DFT results

| compound | symmetry | functional | result |
|---|---|---|---|
| monoclinic Sn5SrTe6 | C2/m | r²SCAN+rVV10 | stiffness matrix element C44 44.4 GPa; stiffness matrix element C55 44.8 GPa; stiffness matrix element C66 28.7 GPa; stiffness matrix element C15 -21.8 GPa; stiffness matrix element C25 21.9 GPa; stiffness matrix element C35 -0.2 GPa |
| NiGa2Se4 | P-3m1 | r²SCAN+rVV10 | convex hull distance ΔE_hull 0.0 meV atom⁻¹; E_coh per atom 3.72 eV per atom; crystal density 5.42 g cm⁻³ |
| rhombohedral PuKS2 | R-3m | r²SCAN+rVV10 shifted to the HSE06 gap | n_∞ 2.24; electronic dielectric constant 5.03; 589 nm refractive index 2.47; long-wavelength birefringence 0.300; birefringence (λ = 589 nm) 0.534; direct absorption onset at α = 1 μm⁻¹ 2.32 eV |
| orthorhombic Ga2Au2Sc5 | Cmce | r²SCAN | volume 21 A^3/atom |
| Ca10Si3O12(SO4)3F2 | P-6 | r²SCAN | minimum sulfur–oxygen bond distance d_min 1.47 Å; minimum silicon–oxygen bond distance d_min 1.63 Å; minimum calcium–oxygen bond distance d_min 2.26 Å; minimum calcium–fluorine bond distance d_min 2.28 Å |
| La2Zr3Ge4 | P21/c | r²SCAN | plasma energy ħω_p 1.90 eV; √⟨v_F²⟩ 2.28 ×10⁵ m/s; product of resistivity and mean free path 33.6 ×10⁻¹⁶ Ω m²; minimum unscreened plasma frequency 1.57 eV; maximum plasma energy ħω_p 2.06 eV; resistivity × MFP along the best axis 29.9 ×10⁻¹⁶ Ω m² |
| LiPTeO5 | P-1 | r²SCAN | electron effective mass m_e* at 12° to [110] 1.3 m_e; electron mass 11° off the ab-plane normal 1.7 m_e; electron effective mass m_e* at 8° to [1−10] 4.6 m_e |
| rhombohedral NbSr3NaO6 | R-3c | r²SCAN | ⟨V_Bader⟩(Na) 8.1 Å^3; ⟨V_Bader⟩(Sr) 16.9 Å^3; ⟨V_Bader⟩(Nb) 8.8 Å^3; ⟨V_Bader⟩(O) 15.4 Å^3 |
| rhombohedral Ga3Pt3Sc | R-3 | r²SCAN | ΔH_f -0.9 eV per atom |
| monoclinic AmRbGeS4 | P21 | r²SCAN+rVV10 | ΔH_f -1.3 eV per atom |
| trigonal Cr2NaRb3O8 | P-3m1 | r²SCAN | electric field gradient (EFG) V_zz at sodium nuclei -0.43 ×10²¹ V/m²; EFG asymmetry parameter η at the Na site 0.00; magnitude of C_Q(Na) 1.07 MHz; max. NQR freq. (Na) 0.536 MHz; electric field gradient (EFG) V_zz at chromium nuclei -1.30 ×10²¹ V/m²; EFG asymmetry parameter η at the Cr site 0.00 |
| Ba2SiSe2S2 | P21/m | HSE06 | calculated smallest valence-to-conduction band separation at the same k-point 3.42 eV; calculated E_gap with SO coupling 3.37 eV |
| tetragonal Ti5Si2Te | I4/mcm | r²SCAN | maximum ρλ over the transport axes 22.1 ×10⁻¹⁶ Ω m² |
| tetragonal TbKCs2F6 | I4/m | r²SCAN | minimum terbium–fluorine bond distance d_min 2.19 Å; minimum potassium–fluorine bond distance d_min 2.58 Å; minimum cesium–fluorine bond distance d_min 3.10 Å |
| orthorhombic AgRhLa3 | Cmcm | r²SCAN | electric field gradient (EFG) V_zz at rhodium nuclei 11.8 ×10²¹ V/m²; EFG asymmetry parameter η at the Rh site 0.11; electric field gradient (EFG) V_zz at silver nuclei 3.05 ×10²¹ V/m²; EFG asymmetry parameter η at the Ag site 0.96 |
| cubic IrRhTiMg | F-43m | r²SCAN | 3d-projected electron count per Ti site in the occupied bands 2.8; Ti 3d-band center vs. E_F (occupied states) -2.93 eV; 4d-projected electron count per Rh site in the occupied bands 8.5; Rh 4d-band center vs. E_F (occupied states) -3.14 eV; 5d-projected electron count per Ir site in the occupied bands 8.2; Ir 5d-band center vs. E_F (occupied states) -3.29 eV |